Simulation summary

PBE gives the (100) surface of TaWMo (Fmm2) (8.0 Å film) a density of states within about 0.2 eV of the Fermi level of 1.016 states/eV per atom.